Task: estimate the r2SCAN+U result for Mn3In3TiSbO12 (space group P1).
Answer: mass density 6.09 g/cm3 and formation energy ΔEcp relative to the most competing phases 53 meV atom⁻¹

Task: estimate the r²SCAN result for Li3Ti3Ta5Ir8Si8 (space group R3m).
Answer: mass density 11.25 g/cm3 and cohesive energy 6.53 eV atom⁻¹